With PBEsol, we obtain for a Na-for-Ga substitution in wurtzite GaN in P6<sub>3</sub>mc (1 in 18) (remark: doubtful) an imaginary part of the refractive index at 193 nm of 1.305.